Calculated properties

ordered Al0.25Ga0.75 [Pm-3m] | GGA-PBEsol (remark: doubtful) | energy of mixing from Al and Ga in the Fm-3m structure 22.95 meV/atom